Computed values

| crystal | space group | system | method | result |
|---|---|---|---|---|
| SnSi4C2Ge3 | Cm | neutral Ge-on-C antisite, 30-atom cell, from the pure elements | PET-OMat-S (machine-learned potential) | formation energy -0.52 eV |
| V7Si | I4/mmm | (100) surface, 4.2 Å film | DFT (r2SCAN) | density of states within about 0.2 eV of the Fermi level 1.055 states/eV per atom |